{"formula": "HfRhPtSi", "sg": "I-4m2, #119", "case": "same cell size and shape as HfRhPtAl", "xc": "DFT (r2SCAN)", "remark": "doubtful", "intraband plasma frequency ωp (E ∥ ab) [eV]": 3.320, "ωp ∥ c [eV]": 3.918, "ρ0λ within the basal plane [10⁻¹⁶ Ω m²]": 11.03}
{"formula": "MgZr2C", "sg": "R-3m, #166", "xc": "DFT (r2SCAN)", "remark": "doubtful", "intraband plasma frequency ωp (E ∥ ab) [eV]": 3.412}
{"formula": "Cu2AgZn", "sg": "P4/mmm", "xc": "DFT (PBEsol)", "remark": "doubtful", "intraband plasma frequency ωp (E ∥ ab) [eV]": 8.932, "directionally averaged resistivity–mean free path product [10⁻¹⁶ Ω m²]": 7.597, "ρ0λ within the basal plane [10⁻¹⁶ Ω m²]": 7.160}
{"formula": "TaNiSi4", "sg": "R-3m, #166", "xc": "DFT (r2SCAN)", "remark": "doubtful", "intraband plasma frequency ωp (E ∥ ab) [eV]": 4.577, "ωp ∥ c [eV]": 5.368, "(ρλ)_c [10⁻¹⁶ Ω m²]": 10.96}
{"formula": "HfAgSi", "sg": "P-6m2", "xc": "DFT (PBEsol)", "remark": "doubtful", "intraband plasma frequency ωp (E ∥ ab) [eV]": 2.557}
{"formula": "Sc3Ir2Ga", "sg": "P4/mmm", "xc": "DFT (r2SCAN)", "remark": "doubtful: two programs disagree under PBEsol", "intraband plasma frequency ωp (E ∥ ab) [eV]": 3.239, "ρ0λ within the basal plane [10⁻¹⁶ Ω m²]": 21.09}
{"formula": "AuLi2Zn", "sg": "F-43m, #216", "xc": "DFT (PBEsol)", "intraband plasma frequency ωp (E ∥ ab) [eV]": 7.499, "ωp ∥ c [eV]": 7.493, "ρ0λ within the basal plane [10⁻¹⁶ Ω m²]": 8.847, "(ρλ)_c [10⁻¹⁶ Ω m²]": 8.855}
{"formula": "RhAl5", "sg": "P4/mmm, #123", "xc": "DFT (r2SCAN)", "remark": "doubtful", "intraband plasma frequency ωp (E ∥ ab) [eV]": 7.260}
{"formula": "TiRhPtIn", "sg": "I-4m2, #119", "case": "same cell size and shape as ScRhPtIn", "xc": "DFT (r2SCAN)", "remark": "doubtful", "intraband plasma frequency ωp (E ∥ ab) [eV]": 1.887, "ρ0λ within the basal plane [10⁻¹⁶ Ω m²]": 35.65}
{"formula": "BaCuAl2", "sg": "R-3m, #166", "xc": "DFT (PBEsol)", "remark": "doubtful", "intraband plasma frequency ωp (E ∥ ab) [eV]": 5.238, "ωp ∥ c [eV]": 3.202}
{"formula": "MgGa2", "sg": "R32, #155", "xc": "DFT (PBEsol)", "remark": "doubtful", "intraband plasma frequency ωp (E ∥ ab) [eV]": 9.108, "ρ0λ within the basal plane [10⁻¹⁶ Ω m²]": 7.691}
{"formula": "TaIrRhIn", "sg": "I-4m2, #119", "case": "same cell size and shape as ZrIrRhIn", "xc": "DFT (PBEsol)", "remark": "doubtful", "intraband plasma frequency ωp (E ∥ ab) [eV]": 2.444}
{"formula": "IrB", "sg": "I41md", "xc": "DFT (PBEsol)", "remark": "doubtful", "intraband plasma frequency ωp (E ∥ ab) [eV]": 3.243}
{"formula": "ScLaAl2Si2", "sg": "P-3m1, #164", "xc": "DFT (PBEsol)", "remark": "doubtful", "intraband plasma frequency ωp (E ∥ ab) [eV]": 2.995}
{"formula": "ZrZnIn", "sg": "P63/mmc", "xc": "DFT (PBEsol)", "remark": "doubtful", "intraband plasma frequency ωp (E ∥ ab) [eV]": 3.330}
{"formula": "D022 NbAl3", "xc": "DFT (PBEsol)", "remark": "doubtful", "intraband plasma frequency ωp (E ∥ ab) [eV]": 1.612, "(ρλ)_c [10⁻¹⁶ Ω m²]": 67.20}